Computed values

With DFT-PBEsol, we obtain for a Σ9 (221)[11̄0] symmetric tilt grain boundary in face-centred cubic Cu with Bi replacing Cu at the boundary (one Bi per 0.39 nm² of grain boundary, 0 K tensile test along the boundary normal without Poisson contraction, 80-site bicrystal, smallest width 5.1 Å, boundary separation 12 Å, strain referenced to the pristine bicrystal length, tensile positive) (remark: not fully relaxed) a normal stress (at 18.75% strain) of 10.4 GPa, a normal stress (at 19.5% strain) of 10.5 GPa and a normal stress (at 21% strain) of 9.9 GPa.

With r2SCAN+rVV10 with HSE06 band edges, we obtain for an Alᵢ center in CdTe (remark: a lower state may be missing; a charge may not be stable; the guest may have taken a host atom's site; such peaks were too low in GaN) an emission peak if radiative (hole capture at charge +1) of 0.50 eV.

With optB86b-vdW on r2SCAN geometries, we obtain for Ge migration by the vacancy mechanism in VN [P-6m2] (on V's site, paired with a vacancy of V) (remark: not checked against measurements; a structure wasn't relaxed in its final electronic state) a solute-vacancy binding energy (positive if they attract) of 0.44 eV.

With LAK on r2SCAN geometries, we obtain for the nearest metal to an H on metal at an O vacancy holding one H (charge -1; with two electrons trapped on metals) in amorphous oxide of In and Zn in the atomic ratio 1:5 (remark: such values missed their lab check; a learned potential made the glass; most sites may ionize in a larger cell; some sites include a lasting rearrangement of the glass; most sites are probably less stable than at charge +1) a size of the quadrupole coupling C_Q of ⁶⁷Zn (mean over 16 sites where that is Zn) of 17.7 MHz, a size of the quadrupole coupling C_Q of ⁶⁷Zn (lowest of 16 sites where that is Zn) of 9.1 MHz, a size of the quadrupole coupling C_Q of ⁶⁷Zn (highest of 16 sites where that is Zn) of 36.7 MHz and a scatter (1σ) of the size of the quadrupole coupling C_Q of ⁶⁷Zn (over 16 sites where that is Zn) of 8.4 MHz.

With rev-vdW-DF2, we obtain for the step CH₃OH* → CH₂OH* + H* on COD-precovered Ru(0001) (1.3 COD/nm²) (1.59 nm² cell, cod: 1,5-cyclooctadiene) (remark: this method missed its lab check on clean surfaces' barriers) an activation barrier from the adsorbed reactant of 0.75 eV and a reverse activation barrier from the separately adsorbed products of 1.04 eV.

Calculations on the (Si_Al + N_O) complex in theta-Al₂O₃ [C2/m] (charge +1, spin 1/2, on the Al site with 4 O at a mean 1.77 Å and the O site with 3 Al at a mean 1.79 Å, about C1 symmetry, nucleus: Si with 3 O at 1.64 to 1.67 Å and 1 N at 1.72 Å, part of the defect, 1.72 Å from the atom with the most spin) with r2SCAN on HSE06 geometries yield a net spin on the atom (in its Voronoi cell) of 0.004 electrons.

Calculations on an ordered monolayer of the thiol C12H26S (R-SH → RS* + H*, R = dodecyl, H* on a surface anion) on bare tetragonal SrTiO3(001), TiO2-ended (grafting density 4.95 molecules/nm², 3 per simulation cell) with r2SCAN+rVV10 on rev-vdW-DF2 geometries (remark: not checked against measurements; protons moved, so the layer isn't quite the equation's product) yield a reaction energy per molecule (from the uncoated surface and the gas, negative if favourable) of -2.10 eV.

With RPBE ΔSCF on r2SCAN+rVV10 geometries, we obtain for a C atom (in CO; bonded to O, and to Al of the surface) of the adsorbed product of the step Co(C5H5)(CO)* → Co(C5H5)* + CO* (earlier: CoCp(CO)2 dissociates at its bond to CO) on clean Al(111) surface (areal coverage of 0.91 per square nanometer) (remark: its lab check passed, but had no case like this; the product may have lower forms) a core-level C 1s binding energy (from the Fermi level, calibrated to one measured line) of 285.55 eV.

With rev-vdW-DF2//r2SCAN+rVV10, we obtain for the etch step Cl(g) → Cl (on its neighbour Ge), with the surface's Ge-Ge parted (the first reaction of Cl• near the Ge-Ge back bond of (*Ge)GeCl3; once the site has reacted with 2 HCl) on mono-H-terminated Ge(111), one H per top-layer Ge (1.25 nm² slab cell) (remark: not checked against measurements; its electronic state is in doubt; without the halogen atom's spin-orbit coupling) a reaction energy (from the separated reactants to the product) of -2.36 eV.

Calculations on Mo on Si's site at the 90° Shockley partial in Si [Fd3̄m] (Burgers vector 1/6⟨112⟩, line along ⟨110⟩, glide plane (111), core structure: glide set, with the single-period reconstruction, one defect per 15.4 Å of line) with DFT (r2SCAN) yield a distance from Mo to its nearest atom (in the bulk, charge 0) of 2.45 Å, a Löwdin charge of Mo (in the bulk, charge 0) of 0.42 e, a Hirshfeld moment of Mo (in the bulk, charge 0) of 1.62 μB and a relaxation volume (in the bulk, charge 0) of 5.9 Å³.

Calculations on an O atom (bonded to 2 Si at 1.61 to 1.63 Å with an angle of 160°; 3.5 Å from the defect's centre; 2.8 Å into the amorphous SiO2 from the interface) at a Si dangling bond (backed by two O and one Si) with added SH (charge 0; 2.1 Å into the amorphous SiO2 from the interface) in a stack of SiO2 on Si(110) with PBEsol ΔSCF on HSE06 geometries (remark: atoms' shifts narrowly missed their lab check; one small model of the interface) yield a core-level O 1s binding-energy shift (relative to the same atom without the defect) of 0.16 eV, an initial-state part of the O 1s shift (relative to the same atom without the defect) of 0.27 eV and a final-state (screening) part of the O 1s shift (relative to the same atom without the defect) of -0.11 eV.

With rev-vdW-DF2, we obtain for a single Nb-for-Si substitution 0.6 Å beneath the terminating Ni layer of δ-Ni₂Si(100) (lattice parameters b < a < c) (remark: this method missed its lab check on pure metals; reference state: metastable, as a structure with a displaced host atom lies lower) a segregation energy (from the like site 3.5 Å deep, negative if this site is favored) of -0.01 eV.

Calculations on the reaction O-B(OMe)2* + H2O → O-B(OH)(OMe)* + MeOH (co-reactant's ligand exchange; following O-H* + B(OMe)3 → O-B(OMe)2* + MeOH; the grafted B is bonded to one O of the surface) on (101) surface of α-cristobalite SiO₂ with 4.9 Q³ silanols per nm² (A_cell = 1.63 nm²) with HSE06-D3(BJ)//r2SCAN+rVV10 yield a calculated gap of the thin slab with its surface states (before the step) of 7.12 eV, a highest occupied level of the slab (before the step, relative to vacuum) of -8.23 eV, a lowest unoccupied level of the slab (before the step, relative to vacuum) of -1.10 eV, a calculated gap of the thin slab with its surface states (at the transition state) of 6.55 eV, a calculated gap of the thin slab with its surface states (after the step, with any gaseous product gone) of 7.14 eV and a highest occupied level of the slab (after the step, with any gaseous product gone, relative to vacuum) of -8.61 eV.

With PBEsol ΔSCF on r2SCAN+rVV10 geometries, we obtain for a surface Si atom (bonded to H and 3 N; 0.2 Å below the adsorbate-free surface's top heavy atom; Si-N 1.74 to 1.77 Å; one of 2 alike) beside reacted trisilylamine (split into H6NSi3 (on N and Si) and 3 × H (on Si)) on bare β-Si3N4(0001) (coverage 0.67 per nm²) (remark: its lab check passed, but had no case like this; the surface is metastable, as it has a lower form; other products may be lower) a core-level Si 2p3/2 binding energy (from the vacuum level of the adsorbate-free surface, calibrated to one measured line) of 106.87 eV and a core-level Si 2p3/2 binding-energy shift (relative to the substrate's own line) of 0.15 eV.

With r2SCAN on HSE06 geometries, we obtain for the (W_Hf + La_Zr) complex in ordered Hf₀.₅Zr₀.₅O₂ [Pc] (polar orthorhombic phase, Hf and Zr in alternate (001) planes, charge -2, spin 3/2, about C1 symmetry, nucleus: Zr with 7 O at 2.05 to 2.25 Å, 3.38 Å from the atom with the most spin) a net spin on the atom (in its Voronoi cell) of 0.012 electrons.

Calculations on Cᵢ diffusion in Ti₂AlN [P6₃/mmc] (host N pushed off its site and replaced by C in the relaxed initial state) with DFT (r2SCAN) (remark: not checked against measurements; the lowest interstitial has a host atom off its site, which may take a high barrier to reach; in the undisturbed crystal it would dissolve less, bind to vacancies more strongly and perhaps move faster; reaching this path from the most stable site may cost more) yield a migration barrier for diffusion in three dimensions (without zero-point energy) of 4.70 eV and a migration barrier for diffusion in three dimensions (with zero-point energy) of 4.67 eV.

Calculations on an extra Y atom in hydrogenated amorphous silicon carbide (SiC:H) with 42% H (net charge 0, mean of per-cell minimum-energy sites) with PBEsol on r2SCAN geometries (remark: not checked against measurements; the glass is a bond-switching model; charge or spin leaves the guest in some cells) yield a solution energy (against bulk Y) of 0.70 eV and a solution energy (against a free Y atom) of -3.91 eV.

With DD-RSH-CAM, we obtain for Er substituting for In in GaInO<sub>4</sub>Zn [R3m] (remark: the carriers may be the host's own; a charge may not be stable; a further charge may be stable) a highest stable charge of 1 e.

With PBEsol ΔSCF on r2SCAN+rVV10 geometries, we obtain for a surface O atom (bonded to 2 Ti, and to Si of the adsorbate; 1.1 Å below the adsorbate-free surface's top heavy atom) beside intact adsorbed SiF4 on hydroxylated anatase TiO2(001), with 4.7 terminal OH per nm² (coverage 0.78 per nm²) (remark: its lab check passed, but had no case like this; the real surface's full reconstruction is left out) a core-level O 1s binding energy (from the vacuum level of the adsorbate-free surface, calibrated to one measured line) of 536.84 eV and a core-level O 1s binding-energy shift (relative to the substrate's own line) of 1.15 eV.

With r2SCAN+rVV10, we obtain for tetragonal P42/nmc ZrO₂ co-doped with Sc on 3.12% of cation sites and H on 1.56% of anion sites (fully relaxed, single Zr₃₁ScO₆₃H SQS) an effective coordination number of Sc of 6.7, a mean bond length of Sc of 2.155 Å, an effective coordination number of Zr of 6.7, a mean bond length of Zr of 2.155 Å, an effective coordination number of O of 3.4 and a mean bond length of O of 2.155 Å.

With r2SCAN with semicore states, we obtain for an O atom (bonded to 1 In, 1 Ga and 1 Zn at 1.95 to 2.10 Å) in amorphous 1:3:2 indium-gallium-zinc oxide (pristine, quenched model 8) (remark: such values missed their lab check; a learned potential made the glass) a quadrupole coupling C_Q of ¹⁷O of 4.74 MHz.

Calculations on interstitial O in non-crystalline Ga-Zn oxide of metal ratio Ga:Zn = 1:5 (site hosting a peroxide (O–O) dimer at q = 0, O neighbours Zn at 2.02, 2.03, 2.10 Å and O neighbours Zn at 1.96, 2.16 Å, n-type limit with EF at the CBM, O chemical potential from ½O₂) with HISS (remark: a learned potential made the glass; not checked against measurements, and a related check on crystals missed; a single hole may be bound too weakly; one site in one model; includes a lasting rearrangement of the glass) yield a formation energy (charge -1) of -0.01 eV.

With HSE06 on r2SCAN+rVV10 geometries, we obtain for polar Pca2₁ ZrO₂ with cation-site fractions of 6.25% Ba and 6.25% W (fully relaxed, one Zr₂₈Ba₂W₂O₆₄ SQS, uniform switching through the tetragonal P4_2/nmc structure) (remark: not checked against measurements; probably an upper bound; the tetragonal structure is distorted) a switching barrier of 3.7 meV per formula unit.

Calculations on polar o-Hf₀.₅Zr₀.₅O₂ with 12.5% of the cations replaced by Tm and 3.12% of the O sites left vacant as compensation (fully relaxed, single Hf₁₄Zr₁₄Tm₄O₆₂ SQS) with r2SCAN+rVV10 yield a mean static permittivity (at fixed strain) of 24.1, a static permittivity along the long axis a (at fixed strain) of 20.2, a static permittivity along b (at fixed strain) of 23.9 and a static permittivity along the polar axis c (at fixed strain) of 28.1.